DFT results

The point defect Li_i in Te-I was studied in HSE06, where its nearest-neighbour Li–Te distance, charge state +1 equals 2.79 Å.